NbSe$_{2}$/monolayer BiOCl was studied in r2SCAN+rVV10 with HSE06 band edges (remark: this method failed a lab check: a barrier's change between two contacts, against spectra), where its barrier height Φ$_{Bn}$ equals 0.959 eV.

Within r2SCAN, a Mo$_{3}$Sc/a-SiO$_{2}$ gate stack (remark: a learned potential made the glass) is found to have a work of separation W$_{sep}$ without relaxation of 2.309 J m-2.

The Mössbauer signal from 193Ir nuclei in tetragonal IrPdSc$_{2}$ (No. 123) was studied in r2SCAN, where its Ir quadrupole splitting equals 0.82 mm/s, its V$_{zz}$ at the Ir nucleus equals 5.32 ×10²¹ V/m² and its asymmetry parameter η of the Ir EFG tensor equals 0.00.

Within r2SCAN, Al5As3S3 (Pmm2) (remark: signs depend on the cell's orientation) is found to have an electronic contribution to the electro-optic coefficient r51 of -1.45 pm/V, an electronic contribution to the electro-optic coefficient r23 of 1.55 pm/V, an electronic contribution to the electro-optic coefficient r42 of 1.47 pm/V, an electronic contribution to the electro-optic coefficient r13 of -1.42 pm/V and an electronic contribution to the electro-optic coefficient r33 of -0.45 pm/V.